First-principles data

Q: What does DFT-r2SCAN give for the Cu-Zn-Al compound Cu3Zn2Al (Cmmm, #65) (remark: doubtful: two programs disagree under PBEsol)?
A: The lattice parameter c is 2.923 Å.